{"formula": "amorphous InGaZnO4 surface at a coverage of 6.9 OH per nm²", "case": "F atom (bonded to Si; F-Si 1.66 Å) of intact adsorbed SiF4, adsorption density 0.86 nm⁻²", "xc": "PBEsol ΔSCF on r2SCAN+rVV10 geometries", "remark": "its lab check passed, but had no case like this; one small patch, and a learned potential made the glass; the surface is metastable, as it has a lower form; a bond of the surface opens", "F 1s core-electron binding energy (CEBE) from the adsorbate-free substrate's vacuum level on a scale anchored to one measured line [eV]": 691.35}
{"formula": "nitrogen-on-oxygen substitutional defect in amorphous indium-gallium-zinc oxide (In:Ga:Zn molar ratio of 1:4:1)", "case": "O site, d(Ga–O) = 1.81, 1.93, 1.94 Å in the defect-free cell", "xc": "HSE06 (relaxed in HSE06)", "remark": "a learned potential made the glass; not checked against measurements, and a related check on crystals missed; one site in one model", "trap depth Ec − Et (1+/0) [eV]": 1.11, "trap level Et − Ev (1+/0) [eV]": 2.14}
{"formula": "(2×1)-reconstructed Ge(100) surface with one Ge–OH and one Ge–H per dimer, all Ge–OH on the same side of the row", "case": "Hf atom (in C9H24HfN3; bonded to 3 N, and to O of the surface) of the adsorbed product of the step O-H* + Hf(NEtMe)4 → O-Hf(NEtMe)3* + HNEtMe, adsorption density 0.78 nm⁻²", "xc": "r2SCAN ΔSCF on r2SCAN+rVV10 geometries", "remark": "not checked against measurements; the product may have lower forms; less sure for a transition metal in a compound", "Hf 4f7/2 binding energy shift relative to Hf bonded to 4 N in gas-phase Hf(NEtMe)4 [eV]": -0.18, "initial-state part of the Hf 4f7/2 shift (relative to Hf bonded to 4 N in gaseous Hf(NEtMe)4) [eV]": 0.84, "final-state (screening) part of the Hf 4f7/2 shift (relative to Hf bonded to 4 N in gaseous Hf(NEtMe)4) [eV]": -1.02}
{"formula": "amorphous In-Ga-Zn-O (In:Ga:Zn = 1:2:1)", "case": "In atom (neighbours O at 2.03, 2.12, 2.19 and 2.20 Å; nearest metal Ga at 3.16 Å; 3.3 Å from the defect) with the most spin in its sphere at an O vacancy holding one H (charge 0; as H on metal; the missing O was bonded to 1 In and 2 Ga; nearest metals Ga at 1.9 Å, In at 2.1 Å, Ga at 2.6 Å, Zn at 2.7 Å and In at 3.3 Å)", "xc": "LAK on r2SCAN geometries", "remark": "a learned potential made the glass; this form is never the stable one in HSE06", "local s spin magnetization inside the PAW sphere [electrons]": 0.076, "atomic p spin population (PAW sphere) [electrons]": 0.088, "d-projected spin population within the atomic PAW sphere [electrons]": 0.007}
{"formula": "amorphous indium-gallium oxide (1:1 In:Ga)", "case": "O atom (neighbours Ga at 1.88 Å (which has 4 O), In at 2.06 Å (5 O), Ga at 2.17 Å (4 O); 2.84 Å from the defect) at an O vacancy holding one H (charge +1; as H on metal; the missing O was bonded to 1 In and 2 Ga; nearest metals Ga at 1.8 Å, Ga at 2.2 Å, In at 2.5 Å, Ga at 2.8 Å and In at 3.6 Å)", "xc": "LAK ΔSCF on r2SCAN geometries", "remark": "not checked against measurements; a learned potential made the glass; without the cell's charged background, about 0.2 eV higher per unit of positive charge", "O 1s BE shift vs. mean O BE of the defect-free film [eV]": -0.22}
{"formula": "BH2OC(CH3)(CHC(CH3)(O))* → acac* + BH2* on Ru(10-11)", "case": "acac: acetylacetonate", "xc": "rev-vdW-DF2", "remark": "this method missed its lab check", "forward activation barrier from the adsorbed reactant [eV]": 0.78, "ETS relative to the gas-phase reactant [eV]": -2.13}
{"formula": "bond-breaking step that turns adsorbed NiI2 into adsorbed NiI plus iodine adatom on Al/Ni-terminated NiAl(110)", "xc": "r2SCAN+rVV10//rev-vdW-DF2", "remark": "the same calculation in rev-vdW-DF2 missed its lab check", "forward activation barrier from the adsorbed reactant [eV]": 0.44}
{"formula": "antipolar Pbca phase of HfO2", "case": "in-plane cell vectors of the polar phase's (101) plane scaled by -3% biaxial strain, own orientation of lowest energy", "xc": "HSE06 on r2SCAN+rVV10 geometries", "remark": "not checked against measurements", "calculated electronic band gap [eV]": 6.05}
{"formula": "the CsCl-type NiAl(110) / 7 atomic planes of N-terminated rock-salt TaN(111) / CsCl-type NiAl(110) junction", "case": "listed from the bottom up, matched at 8:11:8 surface cells, strained by up to 2.4%, each crystal's close-packed rows turned from the last one's by 8° then 8°", "xc": "r2SCAN + Landauer transport", "remark": "this method missed its lab check on sharp joins of pure metals; an idealized interface; a lower structure may exist", "areal resistance [fΩ m²]": 6.97, "average reflection probability R [%]": 87.8, "Landauer conductance per unit cross-sectional area [×10¹⁵ S/m²]": 0.1259}
{"formula": "diamond cubic silicon", "sg": "Fd-3m", "case": "Al on a lattice site paired with Al on a lattice site (Al_Si–Al_Si), charge -1, spin 1/2, about D3d symmetry, nucleus: Si with 4 Si at 2.34 to 2.36 Å, 3.89 Å from the atom with the most spin, mean of 12 alike", "xc": "HSE06", "remark": "the isotropic part lacks core polarization", "²⁹Si principal hyperfine coupling constant (smallest in magnitude) [MHz]": 1.07, "intermediate-magnitude principal value of the ²⁹Si hyperfine tensor [MHz]": 1.23, "²⁹Si A-tensor eigenvalue of greatest magnitude [MHz]": 1.52}
{"formula": "Si0.5Ge0.5(100), with OH on each dimer's Si and H on its Ge, on alternate sides of the row", "case": "etch step (*Ge)(*GeH)(*Si)Si(OH) + H2O(g) + H2O(g) → (*Ge)(*GeH)Si(OH)2 + *SiH + H2O(g) (H2O breaking the Si-Si back bond, with a second H2O as the proton's relay), at the Si that starts bonded to O at 1.66, Si at 2.36, Ge at 2.40 and Ge at 2.47 Å, whose 2.36 Å bond breaks, 1.22 nm² cell", "xc": "r2SCAN+rVV10", "remark": "one random arrangement of the alloy", "μ⊥(TS) − μ⊥(initial surface) per cell, positive toward the vacuum [e Å]": 0.40, "Δμ⊥ per cell (outward positive, post-step minus pre-step surface, any gas product gone) [e Å]": 0.11}
{"formula": "dissociative ionization of gaseous CBrI into CBr + I⁺ + 2 e⁻ by electron impact", "xc": "B2GP-PLYP-D3(BJ)//ωB97X-D3(BJ)", "remark": "this method's mean absolute error is over its lab check's limit", "reaction threshold energy from thermochemistry at 0 K [eV]": 12.26}
{"formula": "amorphous indium-gallium oxide (3:1 In:Ga)", "case": "In atom (neighbours O at 2.12, 2.16, 2.19, 2.24, 2.25 and 2.27 Å; nearest metal Ga at 3.29 Å; 4.89 Å from the defect) at an O vacancy (charge +1; the missing O was bonded to 2 In and 2 Ga; nearest metals Ga at 1.8 Å, Ga at 2.2 Å, In at 2.5 Å, In at 2.6 Å and In at 3.6 Å)", "xc": "LAK on r2SCAN geometries", "remark": "not checked against measurements; a learned potential made the glass; it may ionize in a larger cell; the isotropic part lacks core polarization; this form is never the stable one in HSE06", "a_iso(¹¹⁵In) [MHz]": 107, "principal hyperfine parameter Aii of ¹¹⁵In (smallest in magnitude) [MHz]": 104, "principal ¹¹⁵In hyperfine coupling constant of intermediate magnitude [MHz]": 104, "¹¹⁵In A-tensor principal value (largest by absolute value) [MHz]": 112}
{"formula": "the gas-phase dissociation SiCl2(NCMe) → SiCl2 + MeCN", "case": "NCMe: acetonitrile", "xc": "ωB97M-V//ωB97X-D3(BJ)", "remark": "not checked against measurements", "0 K bond dissociation energy [eV]": 0.41}
{"formula": "cleavage of the Si–N bond of the silicon nitride cluster model Si(NH2)F2-N(SiH3)2 by H3PO4 in aqueous solution", "case": "explicit solvation by 3 further H2O, 1 mol dm⁻³ etchant, by an associative mechanism", "xc": "PBE0-D3(BJ)/SMD//B3LYP-D4", "remark": "this method missed its lab check; in ωB97M-V/SMD it lies below a neighboring minimum, so is no barrier from that side", "Gibbs energy ΔG at 25 °C of transition state 2 (2 hydrogen transfers) referenced to infinitely separated reactants [kJ/mol]": 17.7}
{"formula": "hydrolysis of Al(OH)2(H2O)–OAl(OH)2(H2O) (a cluster mimicking Al2O3) at the Al–O bond promoted by NH3(aq)", "case": "3 more waters included explicitly, 1 mol dm⁻³ etchant, proceeds by hydrolysis", "xc": "ωB97M-V/C-PCM//B3LYP-D4", "remark": "this method missed its lab check; the metal has fewer neighbors than in many solids, so may react far more easily than its film; the metal may hold too few waters; ωB97M-V's barriers on metals are below measured ones; forms with a further bridge, which can be much lower, were left out", "Gibbs free energy barrier at 25 °C (largest rise from the reactants or any preceding minimum) [kJ/mol]": 34.9, "log10 of the Eyring rate constant per bond (s⁻¹) at 25 °C and 1 M etchant": 6.7}